First-principles data

We ran EAM (force field) on Ti4CoNiAl5 (space group Pm) (remark: doubtful: it relaxed to a cell whose proportions differ from the given one's by over 8%) and found that its elastic Debye temperature is 337.9 K. We ran DFT (PBEsol) on ClO₄PU (space group Cmcm) and found that its elastic Debye temperature is 333.8 K. When Mg₄S₁₀SeTe (space group P1̄) is calculated with PET-OMat-S (machine-learned potential), the elastic Debye temperature is 311.9 K. We ran DFT (PBEsol) on Al₃Cu₄Ir₃ (space group P2/m) and found that its elastic Debye temperature is 325.3 K. When Mg₂NiY (space group Cmcm) is calculated with DFT (PBEsol), the elastic Debye temperature is 326.3 K. When CdPSb (space group C2) is calculated with DFT (PBEsol), the elastic Debye temperature is 211.5 K. We ran HSE06 hybrid DFT on AgCdMgSc₃ (space group I4/mmm) and found that its elastic Debye temperature is 347.6 K. We ran MACE-MPA-0 (machine-learned potential) on Mg2HfTiP3N (space group C2/m) and found that its elastic Debye temperature is 451.4 K. When Ga₂PSb (space group Pmn2₁) is calculated with DFT (PBEsol), the elastic Debye temperature is 314.8 K. When GeNbPt (space group Pnma) is calculated with r2SCAN meta-GGA, the elastic Debye temperature is 291.0 K. When AlCu₂GaSe₂Te₂ (space group C2) is calculated with r2SCAN meta-GGA, the elastic Debye temperature is 266.0 K. When In₂LaSc₂YZn₂ (space group P4̄m2) is calculated with PET-OMat-S (machine-learned potential), the elastic Debye temperature is 239.9 K.